Simulation summary

| Crystal | Theory | Remark | Thermochemical threshold energy at 0 K [eV] |
|---|---|---|---|
| gas-phase dissociative ionization e⁻ + GeH2Ph → GeH2⁺ (as loosely held pieces) + Ph + 2 e⁻ | CCSD(T)//ωB97X-D3(BJ) | not checked against measurements | 11.56 |
| gas-phase dissociative electron attachment e⁻ + CrMe2 → CrMe⁻ + CH3 | B2GP-PLYP-D3(BJ)//ωB97X-D3(BJ) | not checked against measurements; spin-contaminated | 1.51 |
| gas-phase ion-pair formation e⁻ + Ir(EtCp)2 → Ir(EtCp)⁺ + EtCp⁻ + e⁻ | r2SCAN-D4//ωB97X-D3(BJ) | not checked against measurements | 9.22 |
| NH2⁻ formation from GaCl(NH2)2 by gas-phase DEA with loss of neutral GaCl(NH2) | PBE0-D3(BJ)//ωB97X-D3(BJ) | not checked against measurements | 3.09 |